Simulation summary

Calculations on a single Ru adatom on the Mo_0.75Pb_0.25 top layer of Mo(110) with r2SCAN+rVV10 (remark: the adatom is metastable, as it's lower once it enters or rearranges the surface; the added element's arrangement is assumed) yield a nearest Mo neighbor distance at the minimum-energy binding site of 2.44 Å, a height above the topmost atom of the clean surface at the most stable adsorption site of 0.93 Å, a Bader charge at the lowest-energy site of -0.57 e and an abs(m_s) of the adatom from Hirshfeld partitioning, lowest-energy adsorption site of 0.34 Bohr magnetons.